## TiMoC (R3m), (11-20) surface, 6.0 Å film
PBEsol results
surface energy σ: 3.39 J/m^2

## ordered Ga0.5Al0.5As0.125P0.125Sb0.75 (Cm)
PET-OMAD-S (machine-learned potential) results
longitudinal wave velocity of the polycrystalline aggregate: 4.398 km/s
shear sound speed (polycrystalline): 2.453 km/s
ΘD (elastic): 271.1 K

## ordered In0.5GaAl0.5O3 (R-3), neutral aluminum self-interstitial (Al_{i}), 40-atom supercell, elemental reference states
HSE06 results
remark: doubtful: it includes the strain energy of another functional's geometry
E_f: 1.30 eV

## Ag2CuAl2 (R3m), palladium atom occupying a copper lattice site (PdCu), 1/7 substitution
r2SCAN+rVV10 results
N(E) within ~0.4 eV of EF: 0.288 states/eV per atom

## Au3Ag8 (C2/m)
HSE06 results
N(E) within ~0.4 eV of EF: 0.225 states/eV per atom

## Fe4Ni (R-3m)
r2SCAN+rVV10 results
N(E) within ~0.2 eV of EF: 0.838 states/eV per atom
electron spin polarization in an energy window around EF: -68.59 %
max. atomic spin moment ms: 2.926 μ_B

## NaTlCl4 (I41/a)
TM results
computed band gap Eg: 2.22 eV

## Sc4As3Te (Cmmm), phosphorus atom occupying a tellurium lattice site (PTe), 1/4 substitution
r²SCAN results
a-axis length: 7.846 angstrom
b: 11.08 angstrom
unit-cell parameter c: 3.914 angstrom
mean dopant–neighbour distance over the 6 closest atoms: 2.694 angstrom
lattice volume change on a per-atom basis: -1.843 %

## CsCl-type FeSi, rhenium atom occupying an iron lattice site (ReFe), 1/16 substitution
LDA results
N(E) within ~0.4 eV of EF: 0.306 states/eV per atom

## Y3ScGa2Se6 (Cm)
r²SCAN results
N(E) within ~0.4 eV of EF: 0.467 states/eV per atom
Hill shear modulus: 29.82 GPa
Hill Young's modulus EH: 75.44 GPa
energy relative to the composition-weighted average of YScSe2 and YGaSe2 in their R3m forms: 29.80 meV atom⁻¹
Poisson's ratio νH in the Hill approximation: 0.265
longitudinal wave velocity of the polycrystalline aggregate: 4.206 km/s

## CdZn6O7 (Imm2), copper atom occupying a zinc lattice site (CuZn) (site 3 of 3), 1/12 substitution
HSE06 results
remark: doubtful: it includes the strain energy of another functional's geometry
substitution energy: 2.20 eV

## YRh2Ga2 (1 0 0) surface (P4/nmm), 8.4 Å thick layer
LDA results
N(E) within ~0.2 eV of EF: 0.479 states/eV per atom

## CdZnSeTe (I212121), neutral Te vacancy (site 1 of 2), 32-atom cell, from the pure elements
SG4 results
E_f: 2.66 eV

## Pb3SSe2 (0 1 0) surface (P21/m), 8.5 Å thick layer
HSE06 results
ionization energy: 5.00 eV

## Al6PAs5 (Cm), neutral aluminum on the arsenic site (AlAs) (site 2 of 3), calculated in a cell of 36 atoms
PBEsol results
mean radial displacement of the defect's first coordination shell (positive outward): 0.096 angstrom
maximum atomic displacement in the host lattice: 0.148 angstrom

## LaRhPF (P4/nmm)
LDA results
N(E) within ~0.2 eV of EF: 0.409 states/eV per atom